| Compound | Symmetry | System | Method | Remark | Bond length d of the most stretched Mo–Mo pair at a tensile strain of 22.5% [angstrom] | Bond length d of the most stretched Mo–Mo pair at a tensile strain of 25% [angstrom] | Bond length d of the most stretched Mo–Mo pair at a tensile strain of 27.5% [angstrom] |
|---|---|---|---|---|---|---|---|
| Mo | Im-3m | in tension along [111], other stresses relaxed | DFT-r2SCAN | past the first instability in r2SCAN | 3.343 | 3.411 | 3.480 |